{"compound": "(V_N + 2H) defect near the interface of Al2O3 with the GaN(0001) substrate", "system": "in the GaN, 1.5 Å away from interface 1 with Al2O3, gallium face (0001)", "method": "HSE", "remark": "one site in one model; this method missed its lab check", "isotropic Ga-69 hyperfine coupling of the atom with the most spin (charge state +2) [MHz]": 1485.3}